α-cristobalite SiO2 (101) slab, Si-CH3 coverage 4.9 nm⁻², etch step (*O)3Si(CH3) + HF(g) + NH3(g) → (*O)3SiF + CH4(g) + NH3(g) (HF replacing CH3, with NH3 as the proton's relay), in-plane cell area of 1.63 nm² by r²SCAN+rVV10 → E_HOMO − E_vac of the slab before reaction -7.32 eV, E_LUMO (slab, before reaction, vs. vacuum) -0.65 eV, change in surface-normal dipole per cell at the TS vs. the pre-reaction surface (outward positive) 0.42 e Å